First-principles data

Within vdW-DF-cx, Sc2InAl2N5 (R3m) (R3m order with 12% unlike pairs) (remark: doubtful: it includes the strain energy of another functional's geometry) is found to have a ΔE relative to the R-3m ordered structure (0% unlike pairs) of -9.207 meV per atom.

Within SevenNet-0+D3(BJ) (machine-learned potential), BiSbTe3 (R3m) is found to have a ΔE relative to the R-3m ordered structure (0% unlike pairs) of 0.405 meV per atom.